Calculated properties

| crystal | symmetry | functional | remark | result |
|---|---|---|---|---|
| TaNb2Mo5 | #139 | rMS-RPBEl | - | volume 16.3 Å³/atom |
| CuC2N2Te2 | #2 | r2SCAN+D3(BJ) | - | ΔEf 0.45 eV/atom |
| BSCl | P21/m | PET-MAD-S 1.6+D3(BJ) (machine-learned potential) | - | volume 18.9 Å³/atom |
| InAl5N6 | #157 | PBEsol | without LO-TO splitting | highest optical phonon frequency at Γ 755 cm-1 |